excess Sb atom in non-crystalline Ti37Al27C36, starting positions at the largest voids, after relaxation, mean over sites | r²SCAN (remark: this method missed its lab check; a learned potential made the glass; other atoms move most in some hops; an estimate, as the glass settled further at some sites; single hops understate the barrier to diffusion) | solution energy at the easiest hop's saddle (against bulk Sb): 2.93 eV
elementary step cyclo[CH2CH2CH2CH2CH]* → cyclo[CH2CH2CH2CHCH]* + H* on the Ir(100) surface | rev-vdW-DF2 (remark: this method missed its lab check) | activation barrier from the adsorbed reactant: 0.21 eV